Task: estimate the r²SCAN+U result for trigonal manganese(IV) oxide (P-31m, no. 162).
Answer: crystal density 5.32 g/cm^3 and formation energy with respect to competing phases 72 meV/atom
In experiments on MnO2 (tetragonal, P42/mnm), the density is 5.08 g/cm³ (298 K).

Task: estimate the r²SCAN+D4 result for BiF3 (R-3).
Answer: crystal density 5.08 g/cm^3 and formation energy with respect to competing phases 191 meV/atom
In the lab, BiF3 (cubic, Fm-3m) shows a density of 8.3 g/cm³ (298 K).